First-principles data

- atomic Cl adsorbed on Si-terminated hexagonal MoSi2(10-11): RPBE//rev-vdW-DF2 (remark: the same calculation in rev-vdW-DF2 missed its lab check on binding energies) harmonic free energy of adsorption at 10 Pa (200 °C) -2.01 eV, harmonic free energy of adsorption at 10 Pa (300 °C) -1.80 eV, harmonic free energy of adsorption at 10 Pa (400 °C) -1.59 eV
- SiH₃Br* on W(110): r2SCAN+rVV10//rev-vdW-DF2 (remark: the same calculation in rev-vdW-DF2 missed its lab check on binding energies; some starts fell apart, so it may be short-lived) harmonic free energy of adsorption at 10 Pa (200 °C) -2.04 eV, harmonic free energy of adsorption at 10 Pa (300 °C) -1.78 eV, harmonic free energy of adsorption at 10 Pa (400 °C) -1.53 eV